Relaxed structures from a DFT study of the reaction O-H* + WF6 → O-WF5* + HF (first ligand exchange) on GaN(0001), with OH on three in four of the top Ga atoms and H2O on the rest

They can include metastable forms and reference structures, such as a clean host or a free molecule. Learned potentials proposed many of the starting structures, and made any amorphous part.

A slab (F5Ga48H23N48O12W), relaxed in r2SCAN+rVV10 with the first 57 atoms held:
137
Lattice="11.0056 0 0 -5.5028 9.5311 0 0 0 27.5" pbc="T T F"
H 1.828 0.011 6
H -0.904 1.588 6.001
H 1.827 3.166 6.001
H 7.331 3.188 6
H 4.599 4.765 6.001
H 7.33 6.343 6
H 1.828 6.365 6.001
H -0.904 7.942 6.001
H 1.828 9.52 6.001
N 7.339 0.003 7.021
N 4.586 1.588 6.954
N 10.085 1.588 7.021
N 1.836 3.18 7.021
N 7.339 3.174 7.02
N -0.917 4.766 6.954
N 4.582 4.765 7.021
N -3.667 6.357 7.02
N 1.836 6.351 7.021
N -0.921 7.942 7.021
N 4.586 7.943 6.954
N -3.667 9.528 7.02
Ga 3.708 0.068 7.604
Ga 0.917 1.588 7.64
Ga 6.341 1.589 7.604
Ga 3.708 3.109 7.604
Ga -1.795 3.245 7.604
Ga 0.839 4.766 7.604
Ga 6.42 4.765 7.64
Ga -1.795 6.286 7.604
Ga 3.708 6.422 7.604
Ga 0.917 7.943 7.641
Ga 6.342 7.943 7.604
Ga 3.708 9.463 7.603
N 3.668 0 9.56
N 9.171 0 9.56
N 0.917 1.589 9.56
N 6.42 1.589 9.56
N -1.834 3.177 9.56
N 3.668 3.177 9.56
N 0.917 4.766 9.56
N 6.42 4.766 9.56
N -1.834 6.354 9.56
N 3.668 6.354 9.56
N -4.586 7.943 9.56
N 0.917 7.943 9.56
Ga 1.834 0 10.198
Ga 7.337 0 10.198
Ga -0.917 1.589 10.198
Ga 4.586 1.589 10.198
Ga 1.834 3.177 10.198
Ga 7.337 3.177 10.198
Ga -0.917 4.766 10.198
Ga 4.586 4.766 10.198
Ga -3.669 6.354 10.198
Ga 1.834 6.354 10.198
Ga -0.917 7.943 10.198
Ga 4.586 7.943 10.198
N -0.918 1.6 12.13
N 4.587 1.59 12.137
N 1.831 3.164 12.131
N 7.332 3.184 12.142
N -0.918 4.781 12.141
N 4.589 4.763 12.142
N 1.839 6.349 12.135
N -0.917 7.941 12.141
N 4.593 7.952 12.147
N -3.665 9.519 12.145
N 1.832 9.528 12.138
N 7.329 6.349 12.163
Ga 3.677 0.004 12.795
Ga 9.175 0.015 12.779
Ga 0.913 1.574 12.78
Ga 6.418 1.592 12.784
Ga -1.834 3.193 12.783
Ga 3.665 3.172 12.784
Ga 0.918 4.753 12.768
Ga 6.412 4.758 12.818
Ga -1.837 6.362 12.806
Ga 3.678 6.359 12.776
Ga -4.587 7.943 12.819
Ga 0.917 7.934 12.773
N 3.694 0.002 14.731
N 9.172 0.035 14.719
N 0.911 1.558 14.703
N 6.422 1.584 14.725
N -1.832 3.214 14.707
N 3.652 3.168 14.721
N 0.931 4.744 14.708
N 3.681 6.37 14.71
N 0.93 7.922 14.716
N 6.395 4.749 14.785
N -1.843 6.371 14.772
N 6.414 7.94 14.8
Ga 7.34 0.004 15.289
Ga 1.825 3.144 15.32
Ga 1.854 6.337 15.287
Ga 1.862 0.01 15.394
Ga -0.915 1.622 15.367
Ga 4.587 1.598 15.396
Ga 7.356 3.158 15.4
Ga -0.903 4.767 15.38
Ga 4.543 4.763 15.387
Ga 7.325 6.334 15.365
Ga -0.901 7.955 15.391
Ga 4.563 7.971 15.388
O -0.495 5.077 17.146
O 4.077 8.148 17.143
O 1.965 0.265 17.204
O -0.748 1.933 17.167
O 4.689 1.97 17.184
O 1.6 2.858 17.225
O 7.699 3.097 17.184
O 4.136 4.888 17.178
O 1.872 6.094 17.201
O -0.645 8.291 17.193
O 1.876 9.311 17.2
H 0.59 2.636 17.347
O 7.301 6.268 17.269
H 1.983 1.944 17.409
H 1.035 5.578 17.421
H 2.728 5.562 17.395
H 1.065 8.798 17.448
H 2.759 8.785 17.386
H 9.416 2.3 17.497
H 4.28 4.039 17.624
H -2.843 9.278 17.632
H 4.741 1.179 17.731
H 6.922 2.85 17.7
H -1.116 4.774 17.819
H -0.848 7.541 17.764
H 4.633 7.824 17.862
F 6.19 4.657 19.142
W 7.237 6.177 19.06
F 5.724 7.269 19.148
F -2.258 5.093 19.234
F -2.64 7.666 19.204
F 7.184 6.224 20.929

A slab (F5Ga48H23N48O12W), relaxed in r2SCAN+rVV10 with the first 57 atoms held:
137
Lattice="11.0056 0 0 -5.5028 9.5311 0 0 0 27.5" pbc="T T F"
H 1.828 0.011 6
H -0.904 1.588 6.001
H 1.827 3.166 6.001
H 7.331 3.188 6
H 4.599 4.765 6.001
H 7.33 6.343 6
H 1.828 6.365 6.001
H -0.904 7.942 6.001
H 1.828 9.52 6.001
N 7.339 0.003 7.021
N 4.586 1.588 6.954
N 10.085 1.588 7.021
N 1.836 3.18 7.021
N 7.339 3.174 7.02
N -0.917 4.766 6.954
N 4.582 4.765 7.021
N -3.667 6.357 7.02
N 1.836 6.351 7.021
N -0.921 7.942 7.021
N 4.586 7.942 6.954
N -3.667 9.528 7.02
Ga 3.708 0.068 7.604
Ga 0.917 1.588 7.64
Ga 6.341 1.589 7.604
Ga 3.708 3.109 7.604
Ga -1.795 3.245 7.604
Ga 0.839 4.766 7.604
Ga 6.42 4.765 7.64
Ga -1.795 6.286 7.604
Ga 3.708 6.422 7.604
Ga 0.917 7.942 7.64
Ga 6.342 7.943 7.604
Ga 3.708 9.463 7.604
N 3.668 0 9.56
N 9.171 0 9.56
N 0.917 1.588 9.56
N 6.42 1.588 9.56
N -1.834 3.177 9.56
N 3.668 3.177 9.56
N 0.917 4.766 9.56
N 6.42 4.766 9.56
N -1.834 6.354 9.56
N 3.668 6.354 9.56
N -4.586 7.943 9.56
N 0.917 7.943 9.56
Ga 1.834 0 10.198
Ga 7.337 0 10.198
Ga -0.917 1.588 10.198
Ga 4.586 1.588 10.198
Ga 1.834 3.177 10.198
Ga 7.337 3.177 10.198
Ga -0.917 4.766 10.198
Ga 4.586 4.766 10.198
Ga -3.668 6.354 10.198
Ga 1.834 6.354 10.198
Ga -0.917 7.943 10.198
Ga 4.586 7.943 10.198
N -0.914 1.607 12.135
N 4.587 1.59 12.15
N 1.837 3.177 12.141
N 7.333 3.163 12.149
N -0.92 4.767 12.148
N 4.59 4.772 12.142
N 7.342 6.34 12.134
N 1.824 6.355 12.143
N -0.91 7.942 12.144
N 4.586 7.955 12.131
N -3.668 9.526 12.126
N 1.827 9.525 12.151
Ga 9.174 0.02 12.77
Ga 0.922 1.579 12.775
Ga 6.414 1.576 12.817
Ga -1.839 3.187 12.805
Ga 3.673 3.181 12.782
Ga 0.911 4.762 12.795
Ga 6.429 4.756 12.786
Ga -1.833 6.358 12.802
Ga 3.662 6.37 12.761
Ga -4.578 7.933 12.765
Ga 0.914 7.938 12.822
Ga -1.837 9.527 12.787
N 9.192 0.037 14.701
N 0.934 1.574 14.699
N 3.678 3.205 14.741
N 6.427 4.741 14.731
N 0.914 4.75 14.747
N -1.839 6.361 14.741
N 3.67 6.392 14.698
N 6.43 7.917 14.691
N -1.847 9.53 14.715
N 6.406 1.56 14.791
N 9.149 3.191 14.762
N 0.919 7.927 14.779
Ga 1.835 3.163 15.309
Ga 4.594 4.803 15.281
Ga 4.607 7.973 15.266
Ga -0.892 1.612 15.369
Ga 4.552 1.578 15.389
Ga 7.321 3.156 15.376
Ga -0.927 4.781 15.413
Ga -3.662 6.348 15.385
Ga 1.846 6.337 15.396
Ga -0.937 7.954 15.404
Ga -3.671 9.513 15.37
Ga 1.87 9.506 15.401
O -0.491 1.929 17.126
O 4.185 1.691 17.187
O 1.926 2.896 17.215
O -0.911 5.122 17.21
O 4.631 5.123 17.165
O 2.238 6.14 17.181
O 6.989 6.286 17.188
O -1.087 8.204 17.209
O 4.719 8.225 17.175
O -3.951 9.378 17.189
O 2.397 9.456 17.159
O 7.186 3.085 17.28
H 2.778 2.348 17.39
H 1.104 2.367 17.443
H 3.773 5.587 17.423
H 5.469 5.632 17.406
H 3.899 8.747 17.427
H 5.6 8.715 17.368
H 4.295 0.835 17.628
H -3.278 8.789 17.562
H -0.814 4.32 17.736
H 1.509 5.762 17.688
H -3.311 5.891 17.717
H -0.941 7.376 17.686
H 9.835 1.785 17.798
H 1.707 9.348 17.823
F 6.311 1.229 19.05
W 7.091 2.922 19.07
F 8.777 2.086 19.167
F 5.439 3.697 19.279
F 7.931 4.572 19.311
F 7.142 2.776 20.936

A slab (F5Ga48H23N48O12W), relaxed in r2SCAN+rVV10 with the first 57 atoms held:
137
Lattice="11.0056 0 0 -5.5028 9.5311 0 0 0 27.5" pbc="T T F"
H 1.828 0.011 6
H -0.904 1.588 6.001
H 1.827 3.166 6.001
H 7.331 3.188 6
H 4.599 4.765 6.001
H 7.33 6.343 6
H 1.828 6.365 6.001
H -0.904 7.942 6.001
H 1.828 9.52 6.001
N 7.339 0.003 7.021
N 4.586 1.588 6.954
N 10.085 1.588 7.021
N 1.836 3.18 7.021
N 7.339 3.174 7.02
N -0.917 4.766 6.954
N 4.582 4.765 7.021
N -3.667 6.357 7.02
N 1.836 6.351 7.021
N -0.921 7.942 7.021
N 4.586 7.942 6.954
N -3.667 9.528 7.02
Ga 3.708 0.068 7.604
Ga 0.917 1.588 7.64
Ga 6.341 1.589 7.604
Ga 3.708 3.109 7.604
Ga -1.795 3.245 7.604
Ga 0.839 4.766 7.604
Ga 6.42 4.765 7.64
Ga -1.795 6.286 7.604
Ga 3.708 6.422 7.604
Ga 0.917 7.942 7.64
Ga 6.342 7.943 7.604
Ga 3.708 9.463 7.604
N 3.668 0 9.56
N 9.171 0 9.56
N 0.917 1.588 9.56
N 6.42 1.588 9.56
N -1.834 3.177 9.56
N 3.668 3.177 9.56
N 0.917 4.766 9.56
N 6.42 4.766 9.56
N -1.834 6.354 9.56
N 3.668 6.354 9.56
N -4.586 7.943 9.56
N 0.917 7.943 9.56
Ga 1.834 0 10.198
Ga 7.337 0 10.198
Ga -0.917 1.588 10.198
Ga 4.586 1.588 10.198
Ga 1.834 3.177 10.198
Ga 7.337 3.177 10.198
Ga -0.917 4.766 10.198
Ga 4.586 4.766 10.198
Ga -3.668 6.354 10.198
Ga 1.834 6.354 10.198
Ga -0.917 7.943 10.198
Ga 4.586 7.943 10.198
N -0.91 1.595 12.129
N 1.838 3.174 12.14
N 7.335 3.167 12.142
N -0.917 4.781 12.132
N 7.334 6.341 12.135
N 1.83 6.354 12.134
N -0.916 7.95 12.15
N 4.582 7.949 12.133
N -3.659 9.526 12.136
N 1.822 9.527 12.145
N 4.585 1.591 12.166
N 4.589 4.762 12.15
Ga 9.164 0.011 12.76
Ga 0.926 1.58 12.776
Ga 6.422 1.583 12.816
Ga -1.826 3.195 12.766
Ga 3.662 3.178 12.805
Ga 0.913 4.764 12.788
Ga 6.429 4.753 12.795
Ga -1.839 6.362 12.8
Ga 3.663 6.36 12.766
Ga -4.583 7.937 12.766
Ga 0.915 7.932 12.812
Ga -1.834 9.53 12.819
N 9.168 0.024 14.699
N 0.927 1.568 14.703
N -1.81 3.2 14.691
N 6.431 4.732 14.743
N 0.915 4.758 14.714
N -1.858 6.367 14.737
N 3.674 6.37 14.708
N 0.923 7.916 14.75
N 6.413 7.929 14.692
N 3.659 0.011 14.787
N 6.426 1.576 14.789
N 3.658 3.193 14.787
Ga -0.906 1.605 15.262
Ga 4.597 4.789 15.303
Ga 4.588 7.96 15.269
Ga 4.583 1.594 15.37
Ga 1.795 3.172 15.387
Ga 7.388 3.166 15.393
Ga -0.909 4.79 15.388
Ga 1.843 6.325 15.393
Ga 7.324 6.347 15.373
Ga -0.919 7.931 15.43
Ga -3.694 9.508 15.391
Ga 1.843 9.495 15.399
O -0.879 1.799 17.183
O 1.525 2.773 17.163
O 7.905 3.168 17.156
O -0.719 5.007 17.195
O 4.753 5.046 17.205
O 2.21 5.968 17.161
O 6.978 6.269 17.188
O -0.832 8.068 17.231
O 4.503 8.168 17.187
O -4.108 9.194 17.16
O 2.227 9.331 17.188
O 4.627 1.711 17.265
H -0.013 2.287 17.39
H 9.31 2.35 17.404
H 5.601 5.619 17.379
H 3.621 8.659 17.385
H 5.314 8.707 17.427
H 3.921 5.477 17.526
H -1.558 4.818 17.637
H -3.91 7.152 17.572
H -0.818 7.18 17.616
H 1.401 5.77 17.652
H 1.481 9.025 17.723
H 1.832 0.237 17.802
H 7.234 3.142 17.85
H 1.861 3.424 17.788
W 4.57 1.78 19.056
F 3.466 3.288 19.1
F 3.06 0.696 19.159
F 6.033 2.949 19.167
F 5.724 0.351 19.277
F 4.504 1.844 20.925
